Simulation summary

- BeMn2O4 (P21/c): r2SCAN+U maximum on-site magnetic moment 3.38 Bohr magnetons, magnetic polarization J 0.00 T, energy advantage of parallel spin alignment over the best alternative arrangement -12.1 meV per magnetic atom
- W3Tc (Fm-3m), (110) surface: DFT (r2SCAN) work function φ 4.88 eV